{"compound": "monoclinic zirconium dioxide", "system": "La dopant on a Zr site adjacent to an Y dopant on a Zr site, charge -1, spin 1/2, about C1 symmetry, nucleus: La with 7 O at 2.26 to 2.45 Å, part of the defect, 2.31 Å from the atom with the most spin", "method": "PBEsol on HSE06 geometries", "remark": "this charge is never the stable one; the isotropic part lacks core polarization", "isotropic HFCC for lanthanum-139 [MHz]": 118, "anisotropic ¹³⁹La hyperfine coupling constant b (A∥ = a + 2b) [MHz]": 56.5}
{"compound": "A-lanthana", "system": "Zn dopant on a La site, charge +2, spin 3/2, about C3v symmetry, nucleus: La with 7 O at 2.30 to 2.70 Å, 2.7 Å from the atom with the most spin, mean of 3 alike", "method": "DFT-HSE06", "remark": "a lower, rearranged state exists; the ground state is unsure; the isotropic part lacks core polarization", "isotropic HFCC for lanthanum-139 [MHz]": -3.34, "anisotropic ¹³⁹La hyperfine coupling constant b (A∥ = a + 2b) [MHz]": 9.43}
{"compound": "zircon-type ZrSiO4", "system": "La dopant on a Zr site adjacent to a N dopant on an O site, charge 0, spin 1, about Cs symmetry, nucleus: La with 7 O at 2.30 to 2.47 Å and 1 N at 2.67 Å, part of the defect, 2.67 Å from the atom with the most spin", "method": "DFT-HSE06", "remark": "the ground state is unsure; the isotropic part lacks core polarization", "isotropic HFCC for lanthanum-139 [MHz]": 15.2, "anisotropic ¹³⁹La hyperfine coupling constant b (A∥ = a + 2b) [MHz]": 18.0}
{"compound": "ordered Hf0.5Zr0.5O2", "space_group": "Pc, #7", "system": "La dopant on a Zr site adjacent to a H interstitial defect, polar orthorhombic phase, Hf and Zr in alternate (001) planes, charge -1, spin 1/2, about C1 symmetry, nucleus: La with 8 O at 2.21 to 2.93 Å and 1 H at 2.94 Å, part of the defect, 4.03 Å from the atom with the most spin", "method": "r2SCAN on HSE06 geometries", "remark": "hardly checked against measurements for such a metal; this charge is never the stable one; the isotropic part lacks core polarization", "isotropic HFCC for lanthanum-139 [MHz]": -1.51, "anisotropic ¹³⁹La hyperfine coupling constant b (A∥ = a + 2b) [MHz]": 0.17}